Formula & Space group & System & Theory & Remark & Result \\
\hline
Fe7W & Im-3m, cubic & - & MACE-MPA-0 (machine-learned potential) & - & mean atomic volume 12.1 Å³ per atom \\
BiRuO3 & R3c, rhombohedral & - & SevenNet-0 (machine-learned potential) & doubtful: it relaxed to a cell whose proportions differ from the given one's by over 8%; without LO-TO splitting & top zone-centre optical mode 451 cm-1 \\
Hf3TiO8 & Pm-3m & - & DFT (r2SCAN) & - & ΔEf -3.63 eV per atom \\
Cu4As2Se & P-6m2, hexagonal & - & rVV10 & - & calculated Eg 0.00 eV \\
InGaO3 & Cm, monoclinic & - & DFT (PBEsol) & - & unit-cell parameter a 12.19 Å; lattice constant b 3.176 Å; unit cell dimension c 6.408 Å; density 6.479 g cm⁻³; avg. NN distance rNN 1.952 Å; lattice parameter β (conventional cell) 106.0 degrees \\
Mg3Zn4S3Se4 & Imm2 & -4.5% biaxial strain in the (001) plane & vdW-DF-cx & - & directionally averaged hole effective mass (harmonic mean) 0.428 m0; strain energy per atom 20.68 meV per atom; mean in-plane stress (negative in compression) -3.267 GPa \\
GdIrGe & Pnma, orthorhombic & - & PBE+U & - & unit-cell parameter a 6.997 Å; lattice constant b 4.381 Å; unit cell dimension c 7.611 Å \\
K2TaNbO6 & R-3m & - & DFT (PBE) & doubtful & directionally averaged hole effective mass (harmonic mean) 1.409 m0 \\
Mg3CoF8 & Cmmm & -1% biaxial strain in the (100) plane & DFT (PBEsol) & - & mean atomic volume 10.9 Å³ per atom \\
Zn2SSe & Pmn2_1, orthorhombic & -0.8% (010) biaxial strain & DFT (PBEsol) & - & minimum optical phonon frequency ω_min at the Γ point (imaginary modes negative) 53.15 cm-1 \\
LiMn3Fe2O8 & R3m, rhombohedral & external pressure of 3 GPa & DFT (PBEsol) & - & net magnetic moment μ 0.86 μ_B/atom \\
PbCaTi2O6 & P4/mmm & - & DFT (PBE) & - & mean atomic volume 12.1 Å³ per atom \\
Pb2HfZrO6 & P4/mmm, tetragonal & - & DFT (LDA) & doubtful: it includes the strain energy of another functional's geometry & ΔEf -2.90 eV per atom \\
CaLa2HfO6 & P2_1/c, monoclinic & - & DFT (PBEsol) & - & ΔEf -3.53 eV per atom \\
Ga3P2As & P3m1, trigonal & - & PET-OMat-S (machine-learned potential) & - & minimum optical phonon frequency ω_min at the Γ point (imaginary modes negative) 61.05 cm-1 \\
Mg5Zn2O7 & C2/m & - & DFT (PBEsol) & - & minimum optical phonon frequency ω_min at the Γ point (imaginary modes negative) 159.2 cm-1; one-third of the trace of the high-frequency dielectric tensor 3.776; n_avg (long-wavelength limit, mean over directions) 1.943 \\
Fe3Ni2Co3Ga2 & P4mm, tetragonal & - & MACE-MPA-0 (machine-learned potential) & without LO-TO splitting & top zone-centre optical mode 245 cm-1 \\
TaNb2WO8 & P-1, triclinic & - & DFT (r2SCAN) & - & mean atomic volume 11.6 Å³ per atom \\
SnMoSe4 & P2/m & - & SCAN & - & electronic density of states near the Fermi level (within about 0.2 eV) 0.513 states/eV per atom \\
Pb3ZnSe4 & R-3m, rhombohedral & - & r²SCAN0 & - & calculated Eg 1.42 eV \\
RhCo3 & P21/m & -4.5% biaxial strain in the (100) plane & DFT (LDA) & - & d_max from Rh to its first coordination shell 2.708 Å; strain perpendicular to the (100) plane 4.870 % \\
delafossite CuAlO2 & R-3m, rhombohedral & - & DFT (PBE) & - & single-crystal elastic constant C33 515.5 GPa; single-crystal elastic constant C44 41.39 GPa; Poisson's ratio (Voigt–Reuss–Hill average) 0.288; speed of sound (longitudinal, polycrystalline) 7.405 km/s; transverse wave speed cT in a polycrystalline solid 4.043 km/s; Debye temperature (elastic) 616.9 K \\
Zr2TiN3 & C2/m & C2/m order with 50% unlike pairs & DFT (r2SCAN) & - & electronic density of states near the Fermi level (within about 0.4 eV) 0.383 states/eV per atom \\
NbW2MoS8 & P3m1, trigonal & external pressure of 2 GPa & PBE+D3(BJ) & - & calculated Eg 0.00 eV \\